Simulation summary

Compound & Symmetry & Case & Functional & Remark & Result \\
\hline
free-standing Hf$_{0.5}$Zr$_{0.5}$O$_{2}$ slab (parent phase: monoclinic P21/c, orientation: (010), cation layers: 6) & - & Hf and Zr in alternate planes, in-plane lattice relaxed, with areas as cut, bare & r²SCAN+rVV10 & the same calculation in HSE06 missed its lab check; the k-mesh can miss a band edge & IE from the bulk valence band edge (higher-E$_{vac}$ face) 8.15 eV; bulk-based ionization potential (IP) of the surface with lower E$_{vac}$ 8.13 eV \\
Zr & #194 & migration of the N interstitial, in the slowest direction, nearly isotropic & r²SCAN + harmonic transition-state theory & this method missed its lab check on diffusivities & log₁₀[D(100 °C)/(m² s⁻¹)] -39.1; log₁₀[D(400 °C)/(m² s⁻¹)] -24.4; log₁₀[D(800 °C)/(m² s⁻¹)] -17.5; diffusion activation energy Q (from the slope of the Arrhenius plot at 400 °C) 2.45 eV; log10 of the diffusion pre-exponential factor D$_{0}$ (m²/s) at 400 °C -6.0 \\